{"formula": "(001)-oriented CsHS2O7 surface", "sg": "P-1", "case": "slab thickness = 8.6 Å", "xc": "r²SCAN", "electron affinity [eV]": 1.25}
{"formula": "HfNb2CN2", "sg": "I4mm", "case": "(110) surface, 8.9 Å film", "xc": "HISS", "density of states within about 0.2 eV of the Fermi level [states/eV per atom]": 0.212}
{"formula": "HfTaFe4", "sg": "F-43m", "case": "neutral Ta antisite on the Fe site, simulation box of 24 atoms", "xc": "HSE", "density of states within about 0.4 eV of the Fermi level [states/eV per atom]": 0.430, "spin polarisation near the Fermi level [%]": 36.35, "net spin moment of the cell [μB]": 32.87, "largest spin moment on one atom [μB]": 2.924}
{"formula": "ScZnIn", "sg": "P-62m", "xc": "GGA-PBEsol", "lowest optical phonon at the zone centre (negative if imaginary) [cm⁻¹]": 78.27}
{"formula": "Ca2Hf2Ge2O9Cl", "sg": "P1", "case": "closely spaced impurity pair", "xc": "HSE", "computed widest gap near the Fermi level [eV]": 3.939, "computed gap between filled and empty levels [eV]": 3.939}
{"formula": "Fe6Co5Ni", "case": "(10-10) film, about 10 Å thick ({211} on the underlying cubic axes), with Pt for the outermost Fe", "xc": "HSE12s", "work function [eV]": 4.88}
{"formula": "CdGeTeO6", "sg": "P312", "xc": "MACE-MPA-0 (machine-learned potential)", "volume [Å³/atom]": 12.5}
{"formula": "CoPt3", "sg": "Pmmm", "case": "(110) surface, 6.6 Å film", "xc": "r²SCAN", "remark": "doubtful", "spin polarisation near the Fermi level [%]": -55.80}
{"formula": "ScTiTaO6", "sg": "P42nm", "xc": "r²SCAN", "volume [Å³/atom]": 11.4}
{"formula": "Sr2Ag", "sg": "C2/m", "xc": "GGA-PBEsol", "density of states within about 0.2 eV of the Fermi level [states/eV per atom]": 0.738}
{"formula": "(010)-oriented Cu5Zn6 surface", "sg": "Immm", "case": "slab thickness = 9.4 Å", "xc": "PBEsol+D3", "remark": "doubtful", "density of states within about 0.2 eV of the Fermi level [states/eV per atom]": 0.299}
{"formula": "Ba6Ni5O15", "sg": "R32", "case": "substitutional Pd impurity at the Ni site (site 2 of 3), 1 out of 5", "xc": "B3LYP", "computed widest gap near the Fermi level [eV]": 2.631, "computed gap between filled and empty levels [eV]": 2.631, "net spin moment of the cell [μB]": 2, "largest spin moment on one atom [μB]": 1.652}
{"formula": "(100)-oriented MoNi8 surface", "sg": "I4/mmm", "case": "slab thickness = 14.9 Å", "xc": "MACE-MPA-0 (machine-learned potential)", "surface energy [J/m2]": 2.70}
{"formula": "(101)-oriented Ni8P surface", "sg": "I4/mmm", "case": "slab thickness = 9.4 Å", "xc": "GGA-PBEsol", "work function [eV]": 4.85}
{"formula": "RuIrCu3Al5", "sg": "Cm", "xc": "optPBE-vdW", "remark": "doubtful: it includes the strain energy of another functional's geometry", "formation energy [eV/atom]": -0.42}
{"formula": "ordered MoSSe0.5Te0.5", "case": "substitutional P impurity at the Se site in a sheet, 1 out of 6", "xc": "HSE", "remark": "doubtful", "electron affinity [eV]": 4.76}